Computed values

Formula, Symmetry, Case, Theory, Remark, Substitution energy [eV]
GaIn3Se2S2, P3m1, "Cd substitutional on Ga (CdGa), doped at 1 in 4, biaxially strained by -3% in the (0001) plane", PBE+D3(BJ), -, 1.2
ordered Cd0.25Zn0.75O, R3m, "Li substitutional on Zn (LiZn) (site 2 of 3), sublattice concentration 1/12", PET-OMAD-S (machine-learned potential), -, 0.4
Si7Ge, P-43m, "P substituting for Ge, 1 in 4", r2SCAN, -, 0.2
bcc In, -, "substitutional Ag impurity (AgIn), sublattice concentration 1/32", SevenNet-0 (machine-learned potential), -, 0.0
InTlP2, Cm, "Cd substitutional on In (CdIn), -2% equibiaxial strain in (11-20) ∥ cubic {110}, replacing 1 in every 9", WC, doubtful: it includes the strain energy of another functional's geometry, 0.9
BN, -, "S substitutional on N (SN) in a sheet, sublattice concentration 1/16", r2SCAN, -, 4.9
Ba3Si4, P42/mnm, "La substitutional on Ba (LaBa) (site 2 of 3), sublattice concentration 1/12", revPBE, doubtful: it includes the strain energy of another functional's geometry, -0.5
MoSeTe, P-6m2, "Nb substituting for Mo (next to 6 Se), 1 in 8", rev-vdW-DF2, -, -0.9
TaZrC2, P4/mmm, "Mo substitutional on Ta (MoTa), doped at 1 in 8, biaxially strained by -1.6% in the (001) plane", PBE, -, 1.6
CsCl-type HgLa, -, "Na substitutional on La (NaLa), sublattice concentration 1/16", rSCAN, doubtful: it includes the strain energy of another functional's geometry, 0.5
GaAlAs2, P3m1, "Mg substituting for Al (site 3 of 3), 1 in 9", PBEsol, -, 0.7
SnGeSi4, Cm, "In substitutional on Si (InSi) (site 3 of 8), sublattice concentration 1/24", PBE, doubtful: it includes the strain energy of another functional's geometry, 0.9
Zn3Cd2MgO6, Cm, "Sn substitutional on Cd (SnCd) (site 2 of 2), sublattice concentration 1/6", PBE, -, -0.2
ordered Ge0.5Si0.5S2, I-4, "As substitutional on S (AsS), sublattice concentration 1/20", LAK, doubtful: it includes the strain energy of another functional's geometry, 1.8
In3Te4, R-3m, "Se substitutional on Te (SeTe) (3-fold site), sublattice concentration 1/16", r2SCAN, doubtful: it includes the strain energy of another functional's geometry, -0.4
AlGa5As6, P3m1, "Zn substitutional on Ga (ZnGa) (site 2 of 5), sublattice concentration 1/15", AM05, doubtful: it includes the strain energy of another functional's geometry, 0.9
LiCa3MgB3N6, R-3m, "O substituting for N, 1 in 12", PBEsol, -, -1.5
TiSiC2, P3m1, "Nb substitutional on Ti (NbTi) (site 2 of 3), sublattice concentration 1/9", PBE, -, 0.9
kesterite-type ZnCu2GeTe4, -, "Al substitutional on Zn (AlZn), sublattice concentration 1/5", rev-vdW-DF2, doubtful, 0.0
SrRuO3, Imma, "Ca substituting for Sr, 1 in 6", r2SCAN, doubtful: it includes the strain energy of another functional's geometry, 0.1
CoNiSi4, R-3m, "Ga substituting for Si (4-fold site), 1 in 16", PET-OMAD-S (machine-learned potential), -, 0.3
NaRbH2O2, Pm, "Ag substitutional on Na (AgNa), sublattice concentration 1/6", LDA, doubtful: it includes the strain energy of another functional's geometry, 1.7
ScSi2NbO8, I-4m2, "In substitutional on Si (InSi) (site 2 of 2), sublattice concentration 1/6", PBE, -, 7.6
GaInPAs, R3m, "Cd substitutional on Ga (CdGa), sublattice concentration 1/7", PBEsol, -, 0.6